First-principles data

Calculations on the gas-phase ligand exchange NbI5 + SiH2Cl2 → NbHI4 + SiHCl2I with transition-state theory with Eckart tunneling on ωB97M-V//ωB97X-D3(BJ) (remark: not checked against measurements) yield a log10 of the per-collision reaction probability at 100 °C in the high-pressure limit of -15.1, a log10 of the per-collision reaction probability at 200 °C in the high-pressure limit of -13.3, a log10 of the per-collision reaction probability at 300 °C in the high-pressure limit of -12.0 and a log10 of the per-collision reaction probability at 400 °C in the high-pressure limit of -11.2.

With transition-state theory with Eckart tunneling on ωB97M-V//ωB97X-D3(BJ), we obtain for the gas-phase ligand exchange Rh(CH3)F5 + Al(CH3)3 → Rh(CH3)2F4 + Al(CH3)2F (remark: not checked against measurements; in ωB97M-V at 300 °C it's limited by collisions, so only an upper bound; a species has a lower, rearranged form; needs a change of spin, so may be far slower; a far lower saddle may exist; overstated, as the saddle lies below the reactants; the pair may be trapped as a complex; a path in another spin may be far faster; a species is a high-lying quartet, not what would really form) a log10(k∞/k$_{coll}$) at 100 °C, quartet path of 0.0, a log10(k∞/k$_{coll}$) at 200 °C, quartet path of 0.0, a log10(k∞/k$_{coll}$) at 300 °C, quartet path of 0.0 and a log10(k∞/k$_{coll}$) at 400 °C, quartet path of 0.0.

With transition-state theory with Eckart tunneling on ωB97M-V//ωB97X-D3(BJ), we obtain for the exchange reaction GaF$_{3}$(g) + SiCl(CH$_{3}$)$_{3}$(g) → GaClF$_{2}$(g) + SiF(CH$_{3}$)$_{3}$(g) (remark: not checked against measurements; overstated, as the saddle lies below the reactants) a log10 of the per-collision reaction probability at 100 °C in the high-pressure limit of -0.7, a log10 of the per-collision reaction probability at 200 °C in the high-pressure limit of -1.6, a log10 of the per-collision reaction probability at 300 °C in the high-pressure limit of -2.2 and a log10 of the per-collision reaction probability at 400 °C in the high-pressure limit of -2.6.

Calculations on the protolytic elimination of HCl from SiH$_{2}$Cl$_{2}$ + CH$_{3}$C(O)OH to form SiH$_{2}$ClOC(CH$_{3}$)(O) in the gas phase with transition-state theory with Eckart tunneling on ωB97M-V//ωB97X-D3(BJ) (remark: this method missed its lab check on rates) yield a log10 of the per-collision reaction probability at 100 °C in the high-pressure limit of -12.7, a log10 of the per-collision reaction probability at 200 °C in the high-pressure limit of -11.3, a log10 of the per-collision reaction probability at 300 °C in the high-pressure limit of -10.3 and a log10 of the per-collision reaction probability at 400 °C in the high-pressure limit of -9.6.

With transition-state theory with Eckart tunneling on ωB97M-V//ωB97X-D3(BJ), we obtain for the gas-phase abstraction Ru(dmbd)(CO)3 + O → Ru(CH3C(CH2)C(CH2)CH2)(CO)3 + OH (dmbd: 2,3-dimethylbutadiene) (remark: not checked against measurements; in ωB97M-V at 300 °C it's limited by collisions, so only an upper bound; overstated, as the saddle lies below the reactants; the pair may be trapped as a complex) a log10 of the per-collision reaction probability at 100 °C in the high-pressure limit of 0.0, a log10 of the per-collision reaction probability at 200 °C in the high-pressure limit of 0.0, a log10 of the per-collision reaction probability at 300 °C in the high-pressure limit of 0.0 and a log10 of the per-collision reaction probability at 400 °C in the high-pressure limit of 0.0.

With transition-state theory with Eckart tunneling on ωB97M-V//ωB97X-D3(BJ), we obtain for the gas-phase ligand exchange MoCp2Cl2 + AlCl3 → MoCpCl3 + AlCpCl2 (remark: not checked against measurements; one step's saddle wasn't found in DFT; needs a change of spin, so may be far slower; another path, which needs no crossing of spins, may set the rate; the pair may be trapped as a complex) a log10 reaction probability per collision (100 °C, triplet channel, high-pressure limit) of -13.6, a log10 reaction probability per collision (200 °C, triplet channel, high-pressure limit) of -11.9, a log10 reaction probability per collision (300 °C, triplet channel, high-pressure limit) of -10.7 and a log10 reaction probability per collision (400 °C, triplet channel, high-pressure limit) of -9.9.

Calculations on the protolytic elimination of HCl from WO(NH$_{2}$)$_{2}$Cl$_{2}$ + NH$_{3}$ to form WO(NH$_{2}$)$_{3}$Cl in the gas phase with transition-state theory with Eckart tunneling on ωB97M-V//ωB97X-D3(BJ) (remark: this method missed its lab check on rates) yield a log10 of the per-collision reaction probability at 100 °C in the high-pressure limit of -9.5, a log10 of the per-collision reaction probability at 200 °C in the high-pressure limit of -8.5, a log10 of the per-collision reaction probability at 300 °C in the high-pressure limit of -7.8 and a log10 of the per-collision reaction probability at 400 °C in the high-pressure limit of -7.2.

Calculations on the gas-phase abstraction Ta((CH3)3CN)(N(CH3)2)3 + CH3 → Ta(CH3C(CH2)(CH3)N)(N(CH3)2)3 + CH4 with transition-state theory with Eckart tunneling on ωB97M-V//ωB97X-D3(BJ) (remark: not checked against measurements) yield a log10 of the per-collision reaction probability at 100 °C in the high-pressure limit of -10.2, a log10 of the per-collision reaction probability at 200 °C in the high-pressure limit of -9.1, a log10 of the per-collision reaction probability at 300 °C in the high-pressure limit of -8.2 and a log10 of the per-collision reaction probability at 400 °C in the high-pressure limit of -7.6.

With transition-state theory with Eckart tunneling on ωB97M-V//ωB97X-D3(BJ), we obtain for the protolytic elimination of HF from SiF$_{3}$OCH$_{3}$ + CH$_{3}$OH to form SiF$_{2}$(OCH$_{3}$)$_{2}$ in the gas phase (remark: this method missed its lab check on rates) a log10 of the per-collision reaction probability at 100 °C in the high-pressure limit of -16.5, a log10 of the per-collision reaction probability at 200 °C in the high-pressure limit of -14.3, a log10 of the per-collision reaction probability at 300 °C in the high-pressure limit of -12.8 and a log10 of the per-collision reaction probability at 400 °C in the high-pressure limit of -11.7.

With transition-state theory with Eckart tunneling on ωB97M-V//ωB97X-D3(BJ), we obtain for the protolytic elimination of HF from Pt(OH)F$_{5}$ + H$_{2}$O to form Pt(OH)$_{2}$F$_{4}$ in the gas phase (remark: this method missed its lab check on rates; strong spin-orbit coupling is left out) a log10 of the per-collision reaction probability at 100 °C in the high-pressure limit of -6.3, a log10 of the per-collision reaction probability at 200 °C in the high-pressure limit of -5.7, a log10 of the per-collision reaction probability at 300 °C in the high-pressure limit of -5.3 and a log10 of the per-collision reaction probability at 400 °C in the high-pressure limit of -5.0.

With transition-state theory with Eckart tunneling on ωB97M-V//ωB97X-D3(BJ), we obtain for the gas-phase protolysis Ru(Me-amd)2(CO)2 + HCOOH → Ru(Me-amd)(HCOO)(CO)2 + HMe-amd (HMe-amd: N,N'-dimethylacetamidine, Me-amd: N,N'-dimethylacetamidinate) (remark: this method missed its lab check on rates) a log10 of the per-collision reaction probability at 100 °C in the high-pressure limit of -8.1, a log10 of the per-collision reaction probability at 200 °C in the high-pressure limit of -7.7, a log10 of the per-collision reaction probability at 300 °C in the high-pressure limit of -7.4 and a log10 of the per-collision reaction probability at 400 °C in the high-pressure limit of -7.1.

With transition-state theory with Eckart tunneling on ωB97M-V//ωB97X-D3(BJ) (ωB97X-V for some structures), we obtain for the gas-phase protolysis Ru(CH3)Cp(CO)2 + HCl → Ru(CH3)Cl(CO)2 + CpH (remark: this method missed its lab check on rates; part of the path wasn't followed, so the barrier may be higher) a log10 of the per-collision reaction probability at 100 °C in the high-pressure limit of -22.0, a log10 of the per-collision reaction probability at 200 °C in the high-pressure limit of -18.1, a log10 of the per-collision reaction probability at 300 °C in the high-pressure limit of -15.5 and a log10 of the per-collision reaction probability at 400 °C in the high-pressure limit of -13.7.